First-principles data

Fe$_2$VTiTa$_2$ [C2/m] by AM05 (remark: doubtful: it includes the strain energy of another functional's geometry) -> mixing energy relative to TaVFe and TaTiFe in the Imma structure -0.268 meV/atom